Simulation summary

Formula & Case & Functional & Remark & EA [eV] \\
\hline
Sn3S4Se2 & sheet & DFT-PBEsol & doubtful & 5.12 \\
CdZnCl$_{4}$ & two-dimensional structure & rSCAN & - & 3.45 \\
WCrO$_{6}$ & two-dimensional structure, keeping the WMoO$_{6}$ lattice & DFT-PBE & doubtful & 8.25 \\
ZrSSe & two-dimensional structure & DFT-PBE & - & 5.12 \\
GeBiSbSe4 & sheet & DFT-PBE & - & 4.75 \\
InGaS$_{2}$ & two-dimensional structure & DFT-PBEsol & doubtful & 4.54 \\
BiSb$_{5}$S$_{9}$ & two-dimensional structure & PBE0@PBE & - & 4.77 \\
AlPS4 & sheet & DFT-PBE & - & 4.06 \\
HfZrO$_{4}$ (HZO) & two-dimensional structure & WC & - & 3.76 \\
MoSeTe & sheet & HSE06@PBE & - & 3.50 \\
HfZr$_{3}$S$_{8}$ & two-dimensional structure & DFT-PBE & - & 5.27 \\
InGaSe$_{2}$ & two-dimensional structure & DFT-r2SCAN & doubtful & 4.36 \\
WSSe & sheet & PBE0@PBE & doubtful & 3.21 \\
Bi$_{5}$SbSeTe$_{8}$ & two-dimensional structure, +1% equibiaxial in-plane strain & MS2 & - & 4.63 \\
ScBiSb$_{2}$Te$_{6}$ & two-dimensional structure, +1.5% equibiaxial in-plane strain & DFT (LDA) & doubtful & 4.38 \\
Bi2SeTe2 & sheet & DFT (LDA) & doubtful & 5.01 \\
HfZrO$_{3}$Te & two-dimensional structure, uniaxial Δa/a$_{0}$ = +1%, with a the shortest lattice vector & DFT-PBE & doubtful & 4.21 \\
BSb & sheet & DFT-PBE & - & 4.19 \\
GeWTe$_{3}$ & two-dimensional structure & DFT-PBEsol & - & 4.27 \\
ZrSnS$_{4}$ & two-dimensional structure & DFT (LDA) & - & 6.63 \\
Sn$_{2}$SeTe & two-dimensional structure & DFT-r2SCAN & doubtful: the k-points may have missed a band edge, or a crossing of bands & 3.30 \\
HfSSe & two-dimensional structure & DFT-PBE & - & 5.08 \\
WPI & two-dimensional structure, keeping the WPBr lattice & DFT-r2SCAN & doubtful & 5.80 \\
GeSb2Se2Te2 & sheet, +3.6% biaxial strain in its plane & DFT-r2SCAN & doubtful: the k-points may have missed a band edge, or a crossing of bands & 4.30 \\